{"formula": "a-SiO₂ slab with 4.1 surface OH per nm²", "case": "reaction MoF6 → MoF5* + F* at a full inhibitor layer of (dimethylamino)trimethylsilane (bound by SiMe3(NMe2) + H* → SiC3H9* + C2H7N; 2.8 per nm²), less one molecule per cell,, in-plane cell area 1.45 nm²", "xc": "optB88-vdW//r²SCAN+rVV10", "remark": "not checked against measurements; an unconfirmed saddle; one patch of a glass that a learned potential made; the slab has a lower form", "saddle-point energy relative to the isolated reactants [eV]": 0.19, "ΔE‡ (from the adsorbed state) [eV]": 0.71}
{"formula": "wurtzite InN", "case": "C replacing N, chemical potentials referenced to the elemental phases", "xc": "r²SCAN with HSE06 band edges", "remark": "an unsure finite-size correction; not checked against measurements", "formation energy ΔE_f with the Fermi level at the center of the bandgap [eV]": 3.38, "q minimizing the formation energy E_f(q) at E_F = E_g/2 above the VBM [e]": 0.00}
{"formula": "the reaction Al(CH3CH(CH2)CH3)* → Al* + CH3CH(CH2)CH3* on Al/Ir-terminated IrAl(110)", "xc": "harmonic transition-state theory on RPBE//rev-vdW-DF2", "remark": "a much lower path may exist", "log10 of the forward rate constant in s⁻¹ at 200 °C": -8.5, "log10 of the forward rate constant in s⁻¹ at 300 °C": -4.8, "log10 of the forward rate constant in s⁻¹ at 400 °C": -2.2, "log10 k_b (s⁻¹ per site, unit coverages) at 300 °C": 5.6}
{"formula": "clean Ru(0001)", "case": "reaction Et2S → C4H9S* + H* (by C-H scission; Et2S = diethyl sulfide), 1.01 nm² surface unit cell, gas-phase pressure of 10 Pa", "xc": "transition-state theory on optB88-vdW//r²SCAN+rVV10", "remark": "r2SCAN+rVV10 missed its lab check on sticking probabilities; assumes that the H is carried off", "log10 of the net rate per site in s⁻¹ at 150 °C, ignoring competing reactions": 4.4, "log10 of the net rate per site in s⁻¹ at 250 °C, ignoring competing reactions": 4.4, "log10 of the net rate per site in s⁻¹ at 350 °C, ignoring competing reactions": 4.3, "log10 of the net rate per site in s⁻¹ at 450 °C, ignoring competing reactions": 4.3}
{"formula": "the aqueous cleavage of the Si-Si bond of Si(OH)3-SiH3 (a cluster model of silicon) by HF2⁻ with NH4⁺", "case": "3 further explicit waters, etchant at 1 mol/L, its parts already together, associative path", "xc": "LC-ωPBE-D3(BJ)/SMD//B3LYP-D4", "remark": "this method missed its lab check", "Gibbs free energy of the reactant complex relative to the separated reactants at 25 °C [kJ mol⁻¹]": 14.1, "G(TS1) − G(separated reactants) for Si–F formation at 25 °C [kJ mol⁻¹]": 44.9, "Gibbs free energy of the first intermediate (adduct) relative to the separated reactants at 25 °C [kJ mol⁻¹]": 31.1, "Gibbs free energy ΔG at 25 °C of the second transition state, in which the Si–Si bond breaks, referenced to infinitely separated reactants [kJ mol⁻¹]": 80.0, "Gibbs free energy of the second intermediate (bond cleaved, new group on the central atom) relative to the separated reactants at 25 °C [kJ mol⁻¹]": 63.9, "Gibbs energy at 25 °C of the third activated complex (formation of the Si–F bond and transfer of hydrogen) taking the separated reactants as zero [kJ mol⁻¹]": 99.4}
{"formula": "substitutional Ta on the Al site at the Σ3 (112)[11̄0] symmetric tilt grain boundary of CsCl-type NiAl", "case": "1 solute atom per 0.80 nm²", "xc": "r2SCAN meta-GGA", "remark": "not checked against measurements", "minimum segregation energy over all sites, relative to a substitutional site in bulk NiAl (negative if bound) [eV]": -0.07}
{"formula": "alpha-Al₂O₃", "sg": "R3̄c", "case": "Ga replacing Al paired with C replacing O, charge -1, C1 symmetry, local vibrational mode: the only one", "xc": "PBEsol at r²SCAN's lattice", "remark": "its lab check passed, but had no case like this", "ω_harm [cm⁻¹]": 962}
{"formula": "diamond cubic Si", "case": "W at a substitutional site, charge 0, spin 1, about Td symmetry, nucleus: W with 4 Si at 2.44 to 2.45 Å, part of the defect and with the most spin", "xc": "HSE06 hybrid DFT", "remark": "transition-metal guests' couplings missed their lab check; much of the isotropic part may be the PAW potential's error; the PAW potential made test molecules' isotropic parts too large; the orbital term is left out, and may be large; the isotropic part lacks core polarization; in a test radical the isotropic part was over 25% off the all-electron value", "isotropic component of the ¹⁸³W hyperfine interaction [MHz]": -37.8}
{"formula": "amorphous oxide of In and Zn in the atomic ratio 1:3", "case": "O atom (bonded to 4 Zn at 1.94 to 2.08 Å), quenched structure 1, no defects", "xc": "HSE06 on r²SCAN geometries", "remark": "such values missed their lab check; a learned potential made the glass; the sign means little, as η is near 1", "¹⁷O quadrupolar coupling constant C_Q [MHz]": -1.41}
{"formula": "otherwise H-covered Ge(001)-2×1", "case": "reaction Cl* + H* → HCl(g) (recombinative desorption) at the two atoms of one dimer (Ge-Cl and Ge-H), 2.56 nm² cell", "xc": "r²SCAN+rVV10", "difference in zero-point energy between the separated products and the reactant state (products minus reactant) [eV]": -0.06}
{"formula": "TiN(100) (clean surface)", "case": "inhibitor layer of diethyl disulfide (bound by Et2S2 → 2 C2H5S*), in-plane cell area 1.78 nm²", "xc": "rev-vdW-DF2//r²SCAN+rVV10", "remark": "r2SCAN+rVV10 missed its lab check on layers' densities and losses; its electronic state is in doubt", "reaction energy per added molecule from 2.2 to 2.8 per nm² [eV]": -2.14, "reaction energy per added molecule from 2.8 to 3.4 per nm² [eV]": -0.23}
{"formula": "the aqueous cleavage of the Y-O bond of Y(OH)F(H2O)-OY(OH)2(H2O) (a cluster model of Y2O3) by HF with H3O⁺", "case": "3 further explicit waters, etchant at 1 mol/L, its parts already together, a path on which the metal first binds the new group", "xc": "ωB97M-V/C-PCM//B3LYP-D4", "remark": "this method missed its lab check; the change with temperature is unreliable; rough, as its top isn't a saddle; the metal has fewer neighbors than in many solids, so may react far more easily than its film; the metal may hold too few waters; ωB97M-V's barriers on metals are below measured ones; forms with a further bridge, which can be much lower, were left out", "log10 k (Eyring, per bond, k in s⁻¹, 80 °C, 1 M preassociated etchant)": 2.1}